We ran PBEsol on r2SCAN geometries on lithium diffusion via vacancies in orthorhombic TiSi2 (Fddd) (replacing silicon, paired with a vacancy on the Si sublattice, a shortest and c longest axis, rich limits from elemental solids or vacancy formation energy falling to zero, secondary compounds ignored) (remark: the same calculation in r2SCAN missed its lab check; diffusion in real samples may be far faster) and found that its activation energy of diffusion with equilibrium vacancies (Ti-rich) is 2.54 eV and its activation energy of diffusion with equilibrium vacancies (Si-rich) is 3.55 eV.
We ran RPBE on r2SCAN geometries on Al migration by the vacancy mechanism in HfN (Fm-3m) (on N's site, paired with a vacancy of N, rich limits set by the pure elements or spontaneous vacancies, ignoring other compounds) (remark: the same calculation in r2SCAN missed its lab check; diffusion in real samples may be far faster) and found that its activation energy of diffusion with equilibrium vacancies (Hf-rich) is 2.40 eV and its activation energy of diffusion with equilibrium vacancies (N-rich) is 3.17 eV.
When ruthenium diffusion via vacancies in cubic TiC (Fm-3m) (at a C lattice site with a paired C vacancy, rich limits bounded by the pure elements or by spontaneously forming vacancies, no competing compounds included) is calculated with PBEsol on r2SCAN geometries (remark: the same calculation in r2SCAN missed its lab check; diffusion in real samples may be far faster), the activation energy of diffusion with equilibrium vacancies (Ti-rich) is 1.85 eV and the activation energy of diffusion with equilibrium vacancies (C-rich) is 2.52 eV.
When nickel diffusion via vacancies in cubic Ta (Im-3m) (occupying the Ta lattice site, associated with a missing Ta atom) is calculated with optB86b-vdW on r2SCAN geometries (remark: the same calculation in r2SCAN missed its lab check on differences between solutes), the activation energy of diffusion with equilibrium vacancies is 4.12 eV and the activation energy of diffusion at a fixed vacancy concentration is 0.93 eV.